First-principles data

r²SCAN+rVV10 run on orthorhombic Ba1 Te3 Zr1 in Pnma finished: E_f = -1.44 eV atom⁻¹
r2SCAN run on MgB2C2 in Cmce finished: density = 2.44 g/cc, energy relative to competing phases = -117 meV/atom, cohesive energy (E_coh) = 6.09 eV atom⁻¹
r2SCAN run on monoclinic As2 Pd1 in C2/c finished: density = 7.12 g/cc, energy relative to competing phases = 14 meV/atom, cohesive energy (E_coh) = 3.61 eV atom⁻¹ [observed: As2 Pd1 (pyrite, Pa-3): density 7.93 g/cm³ (single crystal, calculated from the measured unit cell)]
HSE06+D3 run on rhombohedral Pb1 Se1 Sn1 Te1 in R3m finished: calculated min. direct gap = 0.24 eV, density = 7.61 g/cc, energy relative to competing phases = 29 meV/atom
r2SCAN run on triclinic Ni15 O16 (010) in P-1 finished: surface energy γ = 1.56 J/m²
r²SCAN, from the optical spectrum run on tetragonal ordered Ag4Br0.5Cl0.5 in P4/nmm finished: Drude plasma frequency = 4.34 eV
r²SCAN+rVV10 with the gap of HSE06, with independent particles run on monoclinic Ga1 K1 Te2 in Cc, gap: HSE06, wavelength: 248, period: 100, width: 30, height: 150 finished: film n at 248 nm = 2.86, film extinction coefficient at 248 nm = 1.44
r2SCAN run on orthorhombic Al3 N5 Si1 Zn1 in P2221 finished: static relative permittivity = 8.4
r²SCAN+rVV10 run on monoclinic F4 H1 P1 in P21/c finished: static relative permittivity = 2.8
HSE06 run on K4Ga3AlO8 in Pca21 finished: calculated energy gap = 5.19 eV
r²SCAN+D4 run on trigonal C3 Cl2 Hf2 Zr2 in P-3m1 finished: E_f = -1.46 eV atom⁻¹
r2SCAN run on orthorhombic Ga1 Li2 in Cmcm finished: calculated energy gap = 0.00 eV